## diamond cubic Si (Fd-3m), Tc on Si's site, charge 0, spin 1/2, about D2d symmetry, nucleus: Si with 4 Si at 2.35 to 2.36 Å, 3.87 Å from the atom with the most spin, mean of 8 alike
HSE06 results
net spin on the atom (in its Voronoi cell): 0.002 electrons
net p spin on the atom (in its PAW sphere): 0.002 electrons

## Mo (Im-3m), free-standing 2.11 nm diameter [111] nanowire, 61 atoms per repeat
r²SCAN results
density of states at the Fermi level: 0.699 states/(eV atom)

## ZrO2 (P42/nmc), Si on O's site
r2SCAN with HSE06 band edges results
remark: the host's gap may be too narrow; the carriers probably lie mostly on the host's atoms
transition level above valence band (-3/-4): 5.21 eV
transition level below conduction band (-3/-4): 0.50 eV

## hydroxylated rutile SnO2(110), with 4.7 terminal OH and 4.7 bridging OH per nm², after replacing 2.3 OH per nm² by Cl, reaction OH(surface) + 1/2 Cl2(g) → Cl(surface) + 1/2 O2(g) + 1/2 H2(g), 1.29 nm² cell
rev-vdW-DF2//r2SCAN+rVV10 results
remark: not checked against measurements; sensitive to the slab's thickness
mean reaction energy (from zero up to this coverage): 1.24 eV

## gas-phase dissociation Zn(nBu) → Zn + nBu
r2SCAN-D4//ωB97X-D3(BJ) results
remark: not checked against measurements
bond dissociation energy at 0 K: 0.51 eV

## additional N atom in a-MoN, averaged over structural models, excluding tunneling
RPBE + harmonic transition-state theory on rescaled r2SCAN geometries and vibrations results
remark: not checked against measurements; the glass itself settled at a saddle, which makes this unsure; a most stable site has a host atom moved to another place, and a lower one may have been missed; one hop may have a higher saddle; the chain of hops may not join up in DFT; leaves out a cell with no converged saddle; exchange with the host's own atoms wasn't searched, and may be easier; for H in metallic glasses such barriers are mostly above the measured ones; a learned potential made the glass; may be off by several orders of magnitude
log10 of the diffusivity in m²/s (25 °C): -45.6
log10 of the diffusivity in m²/s (100 °C): -37.7
log10 of the diffusivity in m²/s (400 °C): -23.9

## gaseous NFBr, name: bromofluoronitrogen
ωB97X-D3(BJ) results
harmonic wavenumber (mode 1 of 3 in ascending order): 354 cm-1
harmonic wavenumber (mode 2 of 3 in ascending order): 684 cm-1
harmonic wavenumber (mode 3 of 3 in ascending order): 1033 cm-1

## pristine Cu(111), full inhibitor layer of acetic acid (bound by AcOH → C2H3O2* + ½ H2), 1.48 nm² periodic slab, molecular surface concentration 6.7 nm⁻²
r2SCAN+rVV10 results
diameter of the widest opening once the most weakly held molecule is removed: 2.1 Å
fraction of the surface covered by the molecules' van der Waals spheres: 0.97
diameter of the widest opening: 0.6 Å
mean height of the molecules' top atoms above the surface: 4.5 Å